We ran MACE-MPA-0 (machine-learned potential) on BeAg2SnTe4 in Ama2, #40 and found that its transverse acoustic velocity v_T in polycrystalline form is 1.413 km/s and its elastic Debye temperature θ_D is 150.4 K.
We ran DFT (LDA) on LaRuMnSi2 in I-4m2, #119 (remark: doubtful) and found that its transverse acoustic velocity v_T in polycrystalline form is 2.990 km/s and its elastic Debye temperature θ_D is 389.9 K.
We ran SevenNet-0 (machine-learned potential) on CdHg2ZnS4 in P1, #1 and found that its transverse acoustic velocity v_T in polycrystalline form is 1.633 km/s and its elastic Debye temperature θ_D is 187.2 K.
We ran vdW-DF2 on Yb4Bi2O in I4/mmm, #139 and found that its transverse acoustic velocity v_T in polycrystalline form is 1.794 km/s and its elastic Debye temperature θ_D is 195.8 K.